Simulation summary

Q: What does TASK give for an N vacancy near the interface of SiO2 on Si3N4 (4.6 Å into the amorphous Si3N4 from interface 1, at a site bonded to 3 Si) (remark: one site in one model; one charge is only metastable; the glass itself may hold the carrier; not converged with the cell's size; the same calculation in HSE06 missed its lab check)?
A: The Fermi level above the amorphous Si3N4 VBM at which charge states +2 and +1 have equal formation energy is -0.20 eV.